HSE06 gives a substitutional sulfur impurity at the oxygen site (S_O) in periclase (MgO) (charge +1, spin 1/2, about D2h symmetry, nucleus: Mg with 6 O at 2.07 to 2.18 Å, 4.73 Å from the atom with the most spin, mean of 4 alike) (remark: the isotropic part lacks core polarization) a principal value of A(²⁵Mg) with the lowest magnitude of 0.42 MHz, a ²⁵Mg HFC principal component Aii (middle in magnitude) of 0.86 MHz and a largest-magnitude ²⁵Mg A-tensor eigenvalue of 0.86 MHz.